Simulation summary

[HISS] near-interfacial V_O in an amorphous HfO2/In2O3 bilayer, both layers amorphous, site with 2 Hf and 2 In neighbors in amorphous HfO2, 0.7 Å away from interface 2 (remark: one site in one model; shallow levels aren't counted; a nearby site is lower; a lower state of another sort isn't counted; a lower structure may be missing): stable charge across the gap of amorphous In2O3 = 2 e